Simulation summary

1. bare Cu(111), bis(cyclopentadienyl)ruthenium adsorbed on a full inhibitor layer of 3-hexyne (bound by hexyne → C6H9* + ½ H2; 2.7 per nm²), 1.48 nm² cell: r2SCAN+rVV10 shortest distance from the molecule's Ru to an inhibitor's H 2.94 Å, elevation of the precursor's Ru above the highest non-hydrogen atom of the undisturbed layer 2.3 Å, net Bader charge of the adsorbed molecule 0.02 e
2. the aqueous cleavage of the Si-N bond of SiF3-NHSiH3 (a cluster model of silicon nitride) by water (helped by H2SO4), 3 further explicit waters, etchant at 1 mol/L, its parts already together, associative path: ωB97M-V/C-PCM//B3LYP-D4 (remark: this method missed its lab check; rough, as its top isn't a saddle; ωB97M-V's Si-N barriers are far below those from measured etch rates) ΔG‡ at 25 °C (maximum rise in G from the reactants or any prior minimum) 52.1 kJ/mol, log10 of the per-bond transition state theory rate in s⁻¹ at 25 °C with 1 M preformed etchant complex 3.7
3. P at the coincidence-site-lattice (CSL) interface of Cu(111) and trigonal Ta$_{2}$N(0001) with Ta termination, interfacial solute density of one atom per 0.72 nm², 13:9 surface cells in coincidence at 13.9°, Ta$_{2}$N side strained by -1.2% and -1.2%: RPBE (remark: not checked against measurements; an idealized interface, with no sites tried inside the Ta2N) solute segregation energy to the lowest-energy site from a substitutional site in bulk Cu (negative if bound) -0.87 eV
4. Ti(N(CH$_{3}$)$_{2}$)(NH$_{2}$) adsorbed on a (100)-oriented TiN substrate with a mixed N/Ti terminating layer: rev-vdW-DF2 (remark: this method missed its lab check) formation energy relative to Ti(s), CH$_{4}$(g), NH$_{3}$(g) and H$_{2}$(g) -0.07 eV
5. the aqueous equilibrium [TiO(OH)4]²⁻ + C6H6O2 ⇌ [TiO(C6H4O2)(OH)2]²⁻ + 2 H2O, ligand, in any protonation state: catecholate: r2SCAN-D4/SMD//B3LYP-D4 with 12 explicit outer waters (remark: not checked against measurements, and ωB97M-V/SMD's mean absolute error on binding constants is 1.8 log units) log K at 25 °C 8.7
6. the reaction SiClN(CH3)2* → SiN(CH3)2* + Cl* on Si-terminated TaSi2(10-12): optB88-vdW//rev-vdW-DF2 (remark: the same calculation in rev-vdW-DF2 missed its lab check) E$_{a}$ from the adsorbed reactant 0.68 eV
7. amorphous oxide with a metal composition of In:Ga:Zn = 1:4:1, Zn atom (bonded to 4 O; 2.98 Å from the defect) at an O vacancy (charge 0; the missing O was bonded to 1 In and 1 Ga; nearest metals Ga at 1.6 Å, In at 1.7 Å, Ga at 2.8 Å, Zn at 3.0 Å and Ga at 3.7 Å): DFT-r2SCAN (remark: such values missed their lab check; a learned potential made the glass) QCC C_Q for Zn-67 14.4 MHz, asymmetry η$_{Q}$ of the quadrupole coupling tensor 0.82
8. F at the fcc Ir Σ5 (210)[001] symmetric tilt GB, A = 0.83 nm² per solute: RPBE (remark: only its sign in r2SCAN was checked against measurements; a lower, rearranged form isn't counted; the fracture surfaces are metastable) Δ(2γ_int) per solute atom in the Rice-Wang model, solute at its most stable site on either fracture surface (negative = embrittling) -3.34 eV
9. oxygen vacancy (V_O) close to the interface between amorphous Al$_{2}$O$_{3}$ and amorphous In$_{3}$GaZn$_{2}$O$_{8}$, 1.4 Å into the amorphous Al2O3 from interface 2, total charge 0, reaction: the O vacancy + H2 → 2 H on its cations: HISS (remark: one path at one site in one model; not checked against measurements) reverse reaction barrier 2.51 eV
10. B in place of one Si atom in the top plane of the Si/Ti-terminated C54-TiSi2(131) surface, a < b < c setting, B relaxes off-site: BEEF-vdW on rescaled rev-vdW-DF2 geometries (remark: the same calculation in rev-vdW-DF2 missed its lab check on pure metals) substitution energy of B for Si (B referenced to gas-phase BH$_{3}$ minus 3/2 H$_{2}$, Si to solid Si) -0.07 eV, segregation energy E$_{seg}$ with respect to the same type of site at a depth of 4.6 Å (negative if this site is favoured) -0.86 eV
11. Al2O3 on GaN(0001), O atom (bonded to 3 Al at 1.73 to 1.89 Å; 2.2 Å from the defect's centre; 3.0 Å into the amorphous Al2O3 from the interface at the Ga face (0001) of GaN) at an O vacancy (charge 0; 3.6 Å into the amorphous Al2O3 from the interface at the Ga face (0001) of GaN) in a stack: DFT-HSE06 (remark: one small model of the interface; the glass has partly ordered) net charge on O from ground-state IAO population analysis -0.91 e
12. Y$_{3}$Cu$_{4}$Ge$_{4}$ (Immm, no. 71), r2SCAN-relaxed structure, a < b < c: HSE06 + Boltzmann transport with a constant mean free path (remark: the same calculation in r2SCAN missed its lab check; so anisotropic that a polycrystal's value can lie far from the mean) 295 K Hall concentration (unsigned, from the mean Hall coefficient) 0.702 ×10²² cm⁻³, Hall mobility per nm of mean free path at 295 K 2.92 cm² V⁻¹ s⁻¹
13. a-InGaO (In:Ga = 1:2), O atom (bonded to 3 Ga; 2.60 Å from the defect) at an O vacancy (charge +2; the missing O was bonded to 1 In and 2 Ga; nearest metals Ga at 1.8 Å, Ga at 2.2 Å, In at 2.7 Å, Ga at 3.5 Å and Ga at 3.5 Å): DFT-r2SCAN (remark: not checked against measurements; a learned potential made the glass; includes a lasting rearrangement of the glass; without the cell's charged background, about 0.2 eV higher per unit of positive charge; with the core hole its sign may differ) initial-state chemical shift of the O 1s binding energy from its mean in the defect-free film 0.51 eV, initial-state O 1s core-level binding energy shift relative to the same atom in the defect-free structure 0.11 eV
14. Os (P6$_{3}$/mmc, no. 194), isolated 1.9 nm thick (10$\bar{1}$0) slab, 16-atomic-layer slab, Os-terminated on both sides with an unrelaxed first interlayer spacing of 0.79 Å: PBEsol on rescaled r2SCAN geometries (remark: functionals differ widely on its moments) maximum atomic magnetic moment 0.00 Bohr magnetons
15. SiO2 on the polar faces of GaN, Ga atom (bonded to 1 H at 1.53 Å and 3 N at 1.96 to 1.99 Å; 0.7 Å into the GaN from the interface at the Ga face (0001) of GaN) in a stack: r2SCAN ΔSCF on HSE06 geometries (remark: atoms' shifts narrowly missed their lab check; one small model of the interface) Ga 2p chemical shift from the average binding energy in the bulk-like region of the GaN -0.42 eV
16. low-density a-InGaZnO$_{4}$ model with ρ = 4.75 g·cm⁻³, 8 O atoms (those within 4 Å of the defect) at an O vacancy (charge +2; the missing O was bonded to 2 In and 1 Ga; nearest metals In at 1.9 Å, In at 2.5 Å, Ga at 2.7 Å, Ga at 3.4 Å and In at 3.8 Å): DFT-r2SCAN (remark: not checked against measurements; a learned potential made the glass; without the cell's charged background, about 0.2 eV higher per unit of positive charge) mean initial-state chemical shift in O 1s binding energy with respect to the same sites in the defect-free host 0.23 eV
17. anatase TiO$_{2}$:Al,P (1 Al and 1 P at Ti sites, 16-formula-unit cell), most stable arrangement identified, P1 cell fully relaxed at 0 GPa, ideal anatase axis convention with a ≤ b: DFT-PBEsol (remark: not checked against measurements; the cell is polar, so this may be a frozen ferroelectric's response; includes local shifts around the defects) P$_{ionic}$ from formal oxidation states 9.1 μC/cm2
18. 2×1-reconstructed Si(100) with both atoms of each dimer terminated by one H apiece, reaction Si-H* + TiI4 → Si-I* + TiHI3, surface cell area 1.18 nm², p = 10 Pa: transition-state theory on optB88-vdW//r2SCAN+rVV10 (remark: not checked against measurements) Arrhenius-form activation energy for release of the gaseous product from the surface at 250 °C 0.63 eV, base-10 logarithm of the product desorption rate constant in s⁻¹ at 250 °C 12.4
19. Heusler Rh2CuSn (Fm-3m), r2SCAN structure: PBEsol + Boltzmann transport with a constant relaxation time (remark: the same calculation in r2SCAN missed its lab check on Hall coefficients for a constant mean free path) low-field Hall coefficient R$_{0}$ at T = 295 K 3.21 ×10⁻¹⁰ m³/C
20. nucleophilic attack by F⁻(aq) on the SiON model cluster Si(OSiH$_{3}$)$_{2}$(OH)-NHSiH$_{3}$ with rupture of the Si–N bond, 3 additional explicit H₂O, etchant at 1 mol L⁻¹, associative reaction path: r2SCAN-D4/SMD//B3LYP-D4 (remark: this method missed its lab check; ωB97M-V's Si-N barriers are far below those from measured etch rates) ΔG‡ at 25 °C (maximum rise in G from the reactants or any prior minimum) 50.1 kJ/mol, log10 of the Eyring rate constant per bond (s⁻¹) at 25 °C and 1 M etchant 4.0
21. HCOOH* → COOH* + H* on Mo(110) precovered with 10.7 O/nm², slab cell with a surface area of 1.12 nm²: harmonic transition-state theory on optB88-vdW//rev-vdW-DF2 (remark: the same calculation in rev-vdW-DF2 missed its lab check on clean surfaces' barriers; the layer rearranges into a lower form than its reference; the layer has a lower arrangement that the search missed; the barrier may be far too high, as the path may not begin at the reactant's lowest pose; counts from the reactant's rearranged layer; the top may be too high, as its layer is in a higher form than the reactant's) log10 k$_{fwd}$ (s⁻¹) at 200 °C 4.7, log10 k$_{fwd}$ (s⁻¹) at 300 °C 6.1, log10 k$_{fwd}$ (s⁻¹) at 400 °C 7.0, log10 of the reverse reaction rate per site in s⁻¹ at unit coverages and 300 °C 0.7
22. Si–N bond cleavage in SiH$_{3}$–NHSiH$_{3}$ (cluster model of H-rich nitride or polysilazane) by HF in aqueous solution, 3 additional explicit H₂O, etchant at 1 mol L⁻¹, associative reaction path: PBE0-D3(BJ)/SMD//B3LYP-D4 (remark: this method missed its lab check) Gibbs free energy of the reactant complex relative to the separated reactants at 25 °C 26.5 kJ/mol, activation free energy from the separated reactants to the first transition state (Si–F bond formation) at 25 °C 59.4 kJ/mol, ΔG(INT) vs. separated reactants (adduct, 25 °C) -14.2 kJ/mol, ΔG$_{TS2}$ relative to the free reactants (Si-N breaking, T = 25 °C) 1.9 kJ/mol, Gibbs free energy of the product complex relative to the separated reactants at 25 °C -11.6 kJ/mol
23. Mg and Zr co-doped wurtzite GaN (8.33% and 8.33% of cation sites, respectively), (0001) film, -2% biaxial strain, one Ga$_{40}$Mg$_{4}$Zr$_{4}$N$_{48}$ SQS: DFT-PBEsol (remark: not checked against measurements) basal-plane static dielectric constant at fixed strain 10.33, clamped static relative permittivity along the c axis 12.46
24. MeOH adsorbed on fluorinated bixbyite In2O3(111), with 3.4 bridging F per nm², associative (non-dissociative) adsorption at 0.56 nm⁻²: ωB97M-V//r2SCAN+rVV10 (remark: not checked against measurements) E$_{ads}$ (negative for stable adsorption) -1.29 eV
25. bare ruthenium(0001), reaction Ta(NtBu)(NMe2)3 → Ta(NtBu)(NMe2)2* + NMe2* (Ta(NtBu)(NMe2)3 = (tert-butylimido)tris(dimethylamido)tantalum) at a full inhibitor layer of aniline (bound by aniline → C6H6N* + ½ H2; 1.9 per nm²), less one molecule per cell,, in-plane cell area 1.57 nm²: optB88-vdW//r2SCAN+rVV10 (remark: not checked against measurements) apparent barrier (transition state vs. separated reactants) -1.24 eV, surface reaction barrier starting from the adsorbed state 1.06 eV, transition-state destabilization by the inhibitor (positive if raised), inhibited minus uninhibited surface at their respective best sites 1.70 eV, energy change of reaction from isolated reactants to adsorbed products -1.60 eV
26. bare Rh(111), Si atom (in ClSi; bonded to Cl, and to 3 Rh of the surface) of reacted SiH3Cl (split into ClSi (on Rh) and 3 × H (on Rh)), coverage 1.01 per nm²: RPBE ΔSCF on r2SCAN+rVV10 geometries (remark: not checked against measurements; other products may be lower) ΔE$_{B}$(Si 2p3/2) relative to Si bound to 3 H and Cl in gaseous SiH$_{3}$Cl, after adding the work function Φ of the adsorbate-free surface -3.27 eV
27. amorphous Al2O3 with 7.2 OH per nm², tricarbonyl(trimethylenemethane)ruthenium adsorbed on a full inhibitor layer of aniline (bound by aniline + OH* → C6H6N* + H2O; 4.5 per nm²), 1.11 nm² cell, gas at 10 Pa: transition-state theory on ωB97M-V//r2SCAN+rVV10 (remark: not checked against measurements; one patch of a glass that a learned potential made; the slab has a lower form; with estimated vibrations) log10 θ$_{mol}$,eq (fractional, non-reactive) at 250 °C -9.4
28. gaseous benzaldehyde, C atom (bonded to 3 C), isolated gas-phase molecule: HSE06 ΔSCF on r2SCAN+rVV10 geometries C 1s core-electron binding energy (CEBE) relative to vacuum after calibration to a single measured line 290.83 eV, C 1s BE shift from C with 4 bonded H neighbors in CH$_{4}$ vapor -0.01 eV
29. pair of neutral P and Ni atoms in vacuum, lowest state found, impact parameter b = 0, vs. E$_{cm}$: scalar-relativistic ωB97M-V (remark: not checked against measurements) distance of closest approach r$_{0}$ at E = 1 eV 1.563 Å, distance of closest approach r$_{0}$ at E = 3 eV 1.481 Å, distance of closest approach r$_{0}$ at E = 10 eV 1.319 Å, distance of closest approach r$_{0}$ at E = 30 eV 1.111 Å, distance of closest approach r$_{0}$ at E = 100 eV 0.877 Å, distance of closest approach r$_{0}$ at E = 300 eV 0.682 Å
30. Pd$_{2}$Zn (Pnma, no. 62), r²SCAN geometry, b < a < c setting: DFT-r2SCAN G/A (ballistic) across (001) 0.450 ×10¹⁵ S/m², G/A (ballistic) across (100) 0.471 ×10¹⁵ S/m², G/A (ballistic) across (010) 0.299 ×10¹⁵ S/m², G/A (ballistic) across (110) 0.404 ×10¹⁵ S/m², G/A (ballistic) across (101) 0.490 ×10¹⁵ S/m², G/A (ballistic) across (011) 0.356 ×10¹⁵ S/m²
31. BN (F$\bar{4}$3m, no. 216), substitutional As impurity at the N site, +2 charge state, 1 × 10²⁰ defects per cm³, excluding phonon scattering by free carriers: r2SCAN + T-matrix and Boltzmann transport (remark: this method missed its lab check on dopants that give free carriers; rough, as its electronic state depends on the k-points; the force constants are rough) lattice thermal conductivity κ$_{L}$ at room temperature in the mass-only approximation for defect scattering 346 W m-1 K-1
32. Al$_{3}$Sc (Pm$\bar{3}$m, no. 221), vacancy-assisted Nb migration, at an Al lattice site with a paired Al vacancy, rich limits bounded by the pure elements or by spontaneously forming vacancies, no competing compounds included: DFT-r2SCAN (remark: this method missed its lab check; sensitive to the numerical settings; diffusion in real samples may be far faster) activation energy of diffusion with equilibrium vacancies, Al-rich 2.77 eV, activation energy of diffusion with equilibrium vacancies, Sc-rich 2.11 eV